Computed values

PBEsol predicts that the band of the antisymmetric C-H stretch of CH3 bonded to Si (the lower in wavenumber of 2 such; 5 modes per cell) at the reacting site after the step SiMe3(NMe2) → SiMe3* + NMe2* on bare hexagonal La2O3(0001) (1.2 nm² cell) (remark: such values missed their lab check in r2SCAN+rVV10; the product may have lower forms) has an intensity-weighted band centre (harmonic) of 2997 cm⁻¹.

HSE06-D3(BJ)//r2SCAN+rVV10 with a ωB97M-V cluster correction predicts that the etch step (*Ge)GeF3 + *Ge-F → *Ge + *Ge + GeF4(g) (GeF4 leaving, with a neighbour's F; once the site has reacted with 2 F2) on Si0.5Ge0.5(100)-(2×1), with one F on each dimer atom (1.22 nm² cell) (remark: r2SCAN+rVV10 missed its lab check on barriers; a higher saddle may lie on the way; one random arrangement of the alloy; the saddle covers only a later part of the step) has an activation energy Ea of 1.83 eV and an overall activation energy with desorption included, taken as the largest climb from any state to a later one of 1.84 eV.

r2SCAN gives an O atom (bonded to 1 Ga and 2 Zn; 2.82 Å from the defect) at an O vacancy holding two H (charge 0; as two H on metals; the missing O was bonded to 2 Ga and 1 Zn; nearest metals Ga at 1.8 Å, Zn at 2.0 Å, Zn at 3.0 Å, Zn at 3.1 Å and Ga at 3.2 Å) in a-Ga-Zn-O (cation ratio Ga:Zn = 1:1) (remark: not checked against measurements; a learned potential made the glass; includes a lasting rearrangement of the glass; with the core hole its sign may differ) an initial-state O 1s core-level binding energy shift relative to the O average in the defect-free film of -0.49 eV and an initial-state ΔBE(O 1s) vs. the same atom without the defect of 0.00 eV.

DD-PBE0 on HSE06 geometries predicts that Be incorporated on the Al sublattice (BeAl) in α-aluminium oxide (R3̄c) (charge +1, spin 1, about C1 symmetry, nucleus: O with 3 Al at 1.81 to 1.86 Å, 2.63 Å from the atom with the most spin) has an isotropic ¹⁷O hyperfine constant A_iso of -4.79 MHz, an axial component of the ¹⁷O hyperfine tensor, (A∥ − A_iso)/2 of -3.26 MHz, a CQ(¹⁷O) of 3.42 MHz and a net spin within the atom's Voronoi cell of 0.042 electrons.

PBE0-D3(BJ)/SMD//B3LYP-D4 gives the aqueous cleavage of the Ge-N bond of Ge(OH)3-NHGeH3 (a cluster model of germanium oxynitride) by H2O2 (keeping its O-O bond) (with 3 extra explicit water molecules and 1 M etchant, via an associative route) (remark: this method missed its lab check) a Gibbs free energy of the reactant complex relative to the separated reactants at 25 °C of 11.6 kJ mol⁻¹, a Gibbs activation energy ΔG‡ of TS1 measured from the separate reactants (2 H transfers with formation of the Ge-O bond, 25 °C) of 45.9 kJ mol⁻¹, a free energy of intermediate 1 (adduct) at 25 °C with respect to the separated reactants of -2.6 kJ mol⁻¹, a ΔG(TS2) vs. separated reactants (Ge–O formation, 3 H transfers, 25 °C) of 47.9 kJ mol⁻¹, a ΔG(IM2) relative to isolated reactants (adduct, T = 25 °C) of 26.3 kJ mol⁻¹ and a relative Gibbs energy of TS3 (Ge-O scission, 25 °C, separated reactants = 0) of 34.0 kJ mol⁻¹.

r2SCAN+rVV10//rev-vdW-DF2 predicts that the sublimation 1/2 Zn2(C6H19N4Si)2(hmds)2(s) → ZnC12H37N5Si3(g) (C6H19N4Si has SMILES CN(C)[Si]([NH-])(N(C)C)N(C)C) (molecular crystal, space group P21/c, 2 formula units per primitive cell) (remark: the same calculation in rev-vdW-DF2 missed its lab check on differences between like compounds) has a vibrationless sublimation energy Δ_subE at 0 K of 174.0 kJ mol⁻¹ and a molar enthalpy of sublimation at T = 298 K, taken as the electronic sublimation energy minus 2RT of 169.0 kJ mol⁻¹.

PBEsol on r2SCAN geometries predicts that interstitial Ge diffusion in tetragonal iridium dioxide (P4₂/mnm) (remark: not checked against measurements) has a migration energy along [001] of 1.15 eV, an upper limit on the migration energy for diffusion in all three dimensions of 1.94 eV and a dissolution energy of Ge at the rate-limiting saddle point (reference: bulk germanium) of 4.58 eV.

r2SCAN gives a Sn–vacancy defect pair (SnHf–VO) in monoclinic hafnium dioxide (P2₁/c) (charge -2, on the O site with 3 Hf at 2.04 to 2.14 Å, atom: O with 2 Hf at 1.98 to 2.08 Å and 1 Sn at 2.16 Å, 2.2 Å from the defect) (remark: the vacancy's electrons may be shared out unevenly) a ground-state Bader charge of O of -1.29 e and a shift in the QTAIM atomic charge of O from its value in the defect-free crystal of 0.00 e.